First-principles data

Formula, Case, Theory, C-H distance in the transition state (breaking bond) [Å], Magnitude of the transition state's imaginary frequency (rigid slab) [cm-1], Net Bader charge on the adsorbate in the transition state [e], Zero-point correction to the forward barrier [eV]
the reaction CHCCHC* → CCHCC* + H* on Al/Ru-terminated RuAl(110), -, rev-vdW-DF2, 1.56, 915, -1.79, -0.16
CH₃OH(ads) → CH₂OH(ads) + H(ads) on Ir(111) at a CH₂CHCH₂ precoverage of 2.9 nm⁻², 1.03 nm² surface supercell, rev-vdW-DF2, 1.52, 789, 0.01, -0.14